Task: estimate the transition-state theory on rev-vdW-DF2//r²SCAN+rVV10 result for the reaction Mo(CO)6 → Mo(CO)5* + CO* at a full inhibitor layer of benzotriazole (bound by benzotriazole → C6H4N3* + ½ H2; 5.0 per nm²), less one molecule per cell, on clean (100) surface of TiN (1.78 nm² cell, gas at 10 Pa) (remark: not checked against measurements; a higher saddle may lie on the way; with estimated vibrations).
Answer: Arrhenius activation energy referenced to the adsorbed state at 250 °C 3.76 eV, log10 of the rate constant from the adsorbed state in s⁻¹ at 250 °C -25.7 and log10 of the reaction probability at 250 °C -40.2